Relaxed structures from a DFT study of the reaction GaCl3(g) → GaCl2* + Cl* (dissociative adsorption; GaCl2 goes to the Ga atom and Cl to the As atom) at two top atoms that face each other across a trough (bare Ga and bare As) on clean GaAs(110)

They can include metastable forms and reference structures, such as a clean host or a free molecule. Learned potentials proposed many of the starting structures, and made any amorphous part.

A slab (As30Cl3Ga31H12), relaxed in r2SCAN+rVV10 with the first 24 atoms held:
76
Lattice="11.9806 0 0 0 11.2954 0 0 0 25" pbc="T T F"
H 0 0.529 6.033
H 3.994 0.529 6.033
H 7.987 0.529 6.033
H 1.997 3.73 6
H 5.99 3.73 6
H 9.984 3.73 6
H 0 6.176 6.033
H 3.994 6.176 6.033
H 7.987 6.176 6.033
H 1.997 9.378 6
H 5.99 9.378 6
H 9.984 9.378 6
As 0 1.412 7.282
As 3.994 1.412 7.282
As 7.987 1.412 7.282
Ga 1.997 2.824 7.282
Ga 5.99 2.824 7.282
Ga 9.984 2.824 7.282
As 0 7.06 7.282
As 3.994 7.06 7.282
As 7.987 7.06 7.282
Ga 1.997 8.472 7.282
Ga 5.99 8.472 7.282
Ga 9.984 8.472 7.282
Ga 0 5.568 9.241
Ga 3.994 5.559 9.221
Ga 7.987 5.569 9.241
Ga 3.994 11.225 9.246
Ga 7.993 11.227 9.247
Ga 11.975 11.227 9.247
As 1.996 4.153 9.296
As 5.992 4.153 9.296
As 9.984 4.159 9.297
As 1.993 9.815 9.288
As 5.994 9.815 9.288
As 9.984 9.807 9.293
As 3.994 6.985 11.219
Ga 1.978 8.384 11.248
Ga 6.009 8.384 11.248
As 3.994 1.308 11.273
As 7.994 1.317 11.273
As 11.975 1.317 11.274
Ga 1.993 2.727 11.266
Ga 5.995 2.727 11.265
Ga 9.984 2.748 11.278
As 7.995 6.959 11.272
As 11.972 6.959 11.271
Ga 9.984 8.397 11.272
Ga 3.995 5.498 13.163
As 1.993 9.844 13.227
As 5.996 9.844 13.228
As 1.989 4.13 13.259
As 6 4.129 13.258
As 9.984 4.167 13.291
Ga 0.013 5.577 13.329
Ga 7.974 5.576 13.329
As 9.985 9.853 13.256
Ga 0.001 11.29 13.371
Ga 3.995 11.276 13.37
Ga 7.989 11.29 13.371
Ga 9.984 8.027 14.813
Ga 1.818 8.068 14.815
Ga 6.168 8.067 14.816
Ga 9.984 2.333 14.884
Ga 2.043 2.476 15.058
Ga 5.944 2.477 15.06
As 3.994 6.976 15.172
As 3.994 1.105 15.5
As 0.02 1.175 15.519
As 7.969 1.175 15.519
As 8.035 6.776 15.521
As 11.933 6.776 15.522
Cl 2.189 4.046 16.996
Cl 5.804 4.045 16.993
Ga 3.996 5.421 17.023
Cl 4.001 6.364 18.942
